amorphous SiO2 with a surface OH density of 4.1 nm⁻², etch step (*O)SiF3 + H2S(g) → *OH + SiF3(SH)(g) (H2S breaking the last Si-O back bond; once the site has reacted with 2 HF), initial coordination shell of the reacting Si: 3 F at 1.56, 1.57 and 1.57 Å plus 1 O at 1.60 Å, scissile bond 1.60 Å, supercell area 1.45 nm²
functional: HSE06-D3(BJ)//r2SCAN+rVV10
remark: not checked against measurements; a better way to the gas may need less; one patch of a glass that a learned potential made; one site of one small amorphous model; the surface is metastable, as it has a lower form
energy required to desorb the volatile reaction product: 0.52 eV

Cl-covered Ge(110), reaction GeH4(g) + Cl* → GeH3* + HCl(g) (exchange with a surface group; the two bonds swap partners) at a surface Ge atom, 1.36 nm² cell
functional: ωB97M-V//r2SCAN+rVV10
remark: not checked against measurements; a state may be no true minimum; includes a rearrangement after desorption; includes the strain of a crowded layer
E_des (product): -2.16 eV